amorphous Ga-Zn oxide (Ga:Zn = 2:1), H atom (neighbours Ga at 1.65 Å (which has 4 O), Ga at 1.79 Å (4 O); nearest O at 2.47 and 2.49 Å) at an O vacancy holding one H (charge 0; as H on metal; the missing O was bonded to 3 Ga; nearest metals Ga at 1.7 Å, Ga at 1.7 Å, Ga at 2.0 Å, Ga at 3.3 Å and Zn at 3.4 Å); HSE06 on r²SCAN geometries (remark: a learned potential made the glass; this form is never the stable one in HSE06); net s spin on the atom (in its PAW sphere) 0.031 electrons
trigonal Ni2Al3 (P-3m1), Ni vacancy defect (VNi); r²SCAN + dilute-defect thermodynamics (remark: this method missed its lab check on diffusion in compounds); effective (Arrhenius) formation energy at 300 °C (stoichiometric crystal) 0.82 eV; effective (Arrhenius) formation energy at 300 °C (0.2 at.% excess Al) 0.48 eV; effective (Arrhenius) formation energy at 300 °C (0.2 at.% excess Ni) 1.39 eV
ZnInGaO4 (R3m), Ge on Zn's site, ordered model, charge +2, no free-carrier scattering, 1e20 defects/cm³, averaged over directions; HSE06 (partly with r²SCAN force constants) + T-matrix and Boltzmann transport (remark: the same calculation in r2SCAN missed its lab check on dopants that give free carriers; the defect's scattering is probably a little low; the real, disordered material conducts heat much less well); lattice thermal conductivity at 300 K (with only the defect's force-constant change) 20.9 W/(m K)
diamond cubic silicon (Fd-3m), N–O defect pair (N_i–O_i), charge +1, atom: Si with 1 N at 1.72 Å, 1 O at 1.83 Å and 3 Si at 2.31 to 2.57 Å, 1.7 Å from the defect; PBEsol ΔSCF on r²SCAN geometries (remark: such values missed their lab check; one k-point can split like atoms by about 0.3 eV; the frozen core may make Si's shifts 10 to 20% too large); core-level Si 2p binding-energy shift (relative to the perfect crystal) 1.75 eV
amorphous Sc2O3, one H2O molecule, at one cell's lowest site, centred 2.03 Å from the nearest atom of the undisturbed glass, closest contact H to O 1.34 Å; PBE0-D3(BJ) on r²SCAN+rVV10 geometries (remark: not checked against measurements; a learned potential made the glass; bonds of the glass change; for the intact gas, which may also react with the glass); solution energy (from the free gas, negative if bound) -0.06 eV
bare (001)-oriented monoclinic WO3 surface, ordered monolayer of the carboxylic acid C12H24O3 (R-COOH → RCOO* + H*, R = 11-hydroxyundecyl, H* on a surface anion), 3.69 molecules per nm², 2 per cell; r²SCAN+rVV10 on rev-vdW-DF2 geometries (remark: not checked against measurements; protons moved, so the layer isn't quite the equation's product); reaction energy per molecule (from the uncoated surface and the gas, negative if favourable) -2.32 eV
amorphous HfO2 with 6.7 OH per nm², reaction MoO2Cl2 → MoO2Cl* + Cl* at a full inhibitor layer of (dimethylamino)trimethylsilane (bound by SiMe3(NMe2) + H* → SiC3H9* + C2H7N; 2.5 per nm²), 1.19 nm² cell, gas at 10 Pa; transition-state theory on optB88-vdW//r²SCAN+rVV10 (remark: not checked against measurements; one patch of a glass that a learned potential made; with estimated vibrations); log10 of the rate constant of the reaction from the adsorbed state in s⁻¹ (400 °C) 3.5
amorphous Si3N4 surface with 4.3 NH2 nm⁻² and 4.3 NH nm⁻², reaction HfI4 → HfI3* + I*, 1.16 nm² cell; ωB97M-V//r²SCAN+rVV10 (remark: not checked against measurements; its edge-sharing tetrahedra may be unusually reactive; one patch of a glass that a learned potential made; the slab has a lower form); reaction energy (from the separated reactants to the adsorbed products) -2.44 eV
SiO2 (amorphous, F coverage 4.1 nm⁻²), etch step (*O)SiF3 + HF(g) + NH3(g) → *OH + NH3(g) + SiF4(g) (HF breaking the last Si-O back bond, with NH3 as the proton's relay; once the site has reacted with 1 HF), at the Si that starts bonded to F at 1.56, F at 1.57, F at 1.57 and O at 1.61 Å, whose 1.61 Å bond breaks, 1.45 nm² cell; HSE06-D3(BJ)//r²SCAN+rVV10 with a ωB97M-V cluster correction (remark: not checked against measurements; a lower adsorbed state, with the proton already passed, may exist; one patch of a glass that a learned potential made; one site of one small amorphous model; the surface is metastable, as it has a lower form); co-adsorption energy of both molecules before reaction (negative if bound) -1.14 eV
the reaction CH2CCH* → CHCCH* + H* on Co/Si-terminated CoSi2(110); RPBE//rev-vdW-DF2 (remark: not checked against measurements); reaction energy (each species adsorbed separately) 0.59 eV
4H-silicon carbide, C–P defect pair (CSi–PSi), 4H polytype, charge +1, C1 symmetry; HSE06 at r²SCAN's lattice; mean distance from C to 4 C neighbours (for the defect's C) 1.672 Å; mean distance from P to 4 C neighbours (for the defect's P) 1.836 Å
RuAl (Pm-3m), S trapped at a vacancy of Al, S next to 8 Ru and 6 Al, including the vacancy's formation, S taken from H2S with release of H2, removed Al referred to the pure element; RPBE on rescaled r²SCAN geometries (remark: not checked against measurements); solution energy (without zero-point energy) 1.88 eV; solution energy (with zero-point energy from r2SCAN) 1.79 eV
BN (F-43m), Mg migration by the interstitial mechanism, path: the lowest for long-range travel, charge +2; GGA-PBEsol (remark: not checked against measurements); lowest principal value of the saddle's elastic dipole less the ground state's orientation average (positive if it expands the crystal) -18.5 eV; middle principal value of the saddle's elastic dipole less the ground state's orientation average (positive if it expands the crystal) 21.7 eV; highest principal value of the saddle's elastic dipole less the ground state's orientation average (positive if it expands the crystal) 21.7 eV
C_Al defect 5.5 Å beneath the Al-terminated (110) surface of γ-TiAl, indices of the four-atom cell, C relaxes off the site; rev-vdW-DF2 (remark: this method missed its lab check on pure metals); substitution energy (C taken from gaseous CH4 minus 2 H2, Al returned to solid Al) 3.05 eV
clean Mo(110) surface, tricarbonyl(trimethylenemethane)ruthenium adsorbed on a full inhibitor layer of ethanol (bound by EtOH → C2H5O* + ½ H2; 5.9 per nm²), less one molecule per cell,, 1.54 nm² cell; optB88-vdW//r²SCAN+rVV10 (remark: not checked against measurements; it binds more strongly between the inhibitors; the reference layer relaxed to a lower form); molecular adsorption energy (negative if bound) -0.34 eV
a free-standing (110) film of 8 cation layers cut from tetragonal (P42/nmc) ZrO2, indexed on a 3.6 × 3.6 × 5.2 Å cell, with 2 H2O taken up on each face per 26 Å² cell; LDA on r²SCAN+rVV10 geometries (remark: not checked against measurements; sensitive to the arrangement of H); magnitude of the difference between its faces' vacuum levels 0.00 eV
HF* → F* + H* on CO-precovered Ru(0001) (3.9 CO/nm²), 1.02 nm² cell; RPBE//rev-vdW-DF2; reverse activation barrier from the separately adsorbed products 1.02 eV
a-InGaZnO (In:Ga:Zn = 2:1:1), metal atom (of those within 4 Å) whose 1s level changes most at interstitial H (charge +1); r²SCAN (remark: such values missed their lab check, which had only other elements; a learned potential made the glass; some sites include a lasting rearrangement of the glass); size of the quadrupole coupling C_Q of ¹¹⁵In (mean over 17 sites where that is In) 254 MHz; size of the quadrupole coupling C_Q of ¹¹⁵In (lowest of 17 sites where that is In) 118 MHz; size of the quadrupole coupling C_Q of ¹¹⁵In (highest of 17 sites where that is In) 366 MHz; scatter (1σ) of the size of the quadrupole coupling C_Q of ¹¹⁵In (over 17 sites where that is In) 76 MHz; size of the quadrupole coupling C_Q of ¹¹⁵In (mean over the 9 sites where it's bonded to 5 O) 266 MHz; size of the quadrupole coupling C_Q of ¹¹⁵In (mean over the 8 sites where it's bonded to 6 O) 242 MHz
the gas-phase reaction As(OMe)3 → As(OMe)2 + OMe; CCSD(T)//PBE0-D3(BJ) (remark: not checked against measurements); bond dissociation enthalpy at 298 K 328.6 kJ/mol
cubic niobium (Im-3m), in tension along [110], other stresses relaxed; r²SCAN (remark: the structure may change to another form before the highest stress); transverse strain (perpendicular to the load and to [001], at 3.1% tensile strain) -3.2 %; transverse strain (perpendicular to the load and to [001], at 3.8% tensile strain) -3.6 %; transverse strain (perpendicular to the load and to [001], at 5% tensile strain) -4.2 %; transverse strain (perpendicular to the load and to [001], at 7.5% tensile strain) -5.0 %; transverse strain (perpendicular to the load and to [001], at 10% tensile strain) -5.6 %; transverse strain (perpendicular to the load and to [001], at 12.5% tensile strain) -6.1 %
Si0.75Ge0.25(001) channel strained to Si with HfO2/SiO2 as gate dielectric, mean line of the regular O atoms inside the amorphous SiO2 on the channel's upper face in a stack; PBEsol ΔSCF on HSE06 geometries (remark: one small model of the interface; the alloy is an ordered stand-in); core-level O 1s binding energy (from the valence band maximum of Si0.75Ge0.25, calibrated to one measured line) 532.67 eV
hydrogen segregated at the Mo(110)∥Ti(0001) coincidence interface, most stable interstitial site, one solute atom per 1.05 nm², matched at 15:14 surface cells, rotated by 0.4°, Ti strained by 1.4% and -0.6%; r²SCAN (remark: not checked against measurements; an idealized interface, with no sites tried inside the Ti; the partner has distorted); segregation energy from an interstitial site in bulk Mo (negative if bound) -1.36 eV
the reaction H2* → 2 H* on Si-terminated NiSi2(111); harmonic transition-state theory on optB88-vdW//rev-vdW-DF2 (remark: the same calculation in rev-vdW-DF2 missed its lab check on barriers); log10 of the forward rate constant in s⁻¹ (200 °C) 1.5; log10 of the forward rate constant in s⁻¹ (300 °C) 2.8; log10 of the forward rate constant in s⁻¹ (400 °C) 3.7; log10 of the backward rate constant in s⁻¹ (300 °C, per site at unit coverages) 1.9; log10 of the reaction probability per collision from the gas (300 °C) -8.3
two-atom system of uncharged S and Ta in free space, lowest electronic state found, head-on collision, by centre-of-mass energy; scalar-relativistic PBE0 (remark: not checked against measurements; lacks spin-orbit coupling, which matters here); distance of closest approach (at 1 eV) 1.642 Å; distance of closest approach (at 3 eV) 1.596 Å; distance of closest approach (at 10 eV) 1.483 Å; distance of closest approach (at 30 eV) 1.306 Å; distance of closest approach (at 100 eV) 1.047 Å; distance of closest approach (at 300 eV) 0.812 Å
SiH2OC(CH3)(CHC(CH3)(O)) on the Ni/Si-terminated NiSi(111) surface; optB88-vdW//rev-vdW-DF2 (remark: the same calculation in rev-vdW-DF2 missed its lab check); formation energy (against CH4(g), H2O(g), SiH4(g) and H2(g)) 2.34 eV
wurtzite GaN, (0001) film at -3% biaxial strain; r²SCAN+rVV10 (remark: not checked against measurements); static permittivity perpendicular to c (at fixed strain) 8.84; static permittivity along c (at fixed strain) 10.19
sinoite (disilicon dinitride oxide), N-on-O antisite defect (NO), charge 0, spin 1/2, about Cs symmetry, nucleus: N with 2 Si at 1.70 Å, part of the defect and with the most spin; PBEsol on HSE06 geometries; isotropic ¹⁴N hyperfine coupling a 18.4 MHz; axial ¹⁴N hyperfine coupling b (A∥ = a + 2b) 31.7 MHz; quadrupole coupling eQVzz/h of ¹⁴N 4.44 MHz; net spin on the atom (in its Voronoi cell) 0.695 electrons
model native CuO_x surface (Cu2O(100), 5.6 bridge-bonded OH per nm²) relative to an amorphous SiO2 surface (4.1 OH per nm²), initial uptake of tricarbonyl(trimethylenemethane)ruthenium after the inhibitor acetylacetone (enol) (100 Pa; a full layer wherever it stays), precursor at 10 Pa; transition-state theory on HSE06-D3(BJ)//r²SCAN+rVV10 (no better than guessing on published processes) (remark: r2SCAN+rVV10 missed its lab check on sticking probabilities; first steps on ideal surfaces, not a film's selectivity; one patch of a glass that a learned potential made; the limits are for a further step that takes 1 s or no time; the reference surface relaxed to a lower form; the slab has a lower form; this approach missed its lab check on selectivity; uptake on oxidised Cu is rough); lower limit of log10 of the uptake rate on oxidised Cu over that on SiO2 (250 °C) -16.7; lower limit of log10 of the uptake rate on oxidised Cu over that on SiO2 (350 °C) -13.9; upper limit of log10 of the uptake rate on oxidised Cu over that on SiO2 (250 °C) -14.4; upper limit of log10 of the uptake rate on oxidised Cu over that on SiO2 (350 °C) -10.0
gaseous CHI, name: iodomethylene; binary-encounter-Bethe (BEB) theory on Hartree-Fock orbitals with an ωB97M-V threshold (remark: not checked against measurements; a ground state's spin is unsure); peak total electron-impact ionization cross section 7.56 Å²; electron energy at the peak of the ionization cross section 59 eV
Ge interstitial in hydrogenated amorphous silicon carbonitride (a-SiCN:H, 39 at.% H), charge +1, Fermi level at mid-gap, mean over cells' lowest sites; HSE06 on r²SCAN geometries (remark: not checked against measurements; the glass is a bond-switching model); solution energy (against a free Ge atom) -1.21 eV
clean α-Al2O3(0001) slab, F atom (bonded to S, and to Al of the surface) of intact adsorbed SF6, coverage 0.73 per nm²; r²SCAN+rVV10; bond length F-S 1.67 Å; bond length F-Al (to the surface) 2.03 Å; height above the adsorbate-free surface's top heavy atom 2.2 Å
adsorbed MoCl5 on clean MgO(100), coverage 0.71 per nm², intact; RPBE-D3//r²SCAN+rVV10 (remark: not checked against measurements; a bond of the surface opens); adsorption energy (negative if bound) -2.91 eV